First-principles data

ordered In0.25Al0.75Sb (P-43m, #215), pressure: 3 GPa / LDA / V/N 29 Å^3/atom
ordered Hg0.5Zn0.5Te0.25S0.75 (Cm, #8) / r²SCAN / V/N 25 Å^3/atom